{"formula": "gaseous SeH(CF3)", "case": "name: hydrido(trifluoromethyl)selenium", "xc": "binary-encounter-Bethe (BEB) theory on G0W0 levels//ωB97X-D3(BJ)", "remark": "not checked against measurements", "electron-impact TICS at 100 eV [Å²]": 8.98, "electron-impact TICS at 200 eV [Å²]": 7.71, "electron-impact TICS at 500 eV [Å²]": 4.86, "electron-impact TICS at 1000 eV [Å²]": 3.04}